First-principles data

Task: estimate the LAK on r2SCAN geometries result for an In atom (bonded to 5 O at 2.10 to 2.28 Å) in a-InGaZnO (In:Ga:Zn = 2:1:3) (defect-free, quenched sample 4) (remark: such values missed their lab check, which had only other elements; a learned potential made the glass).
Answer: ¹¹⁵In nuclear quadrupole coupling constant (C_Q) 250 MHz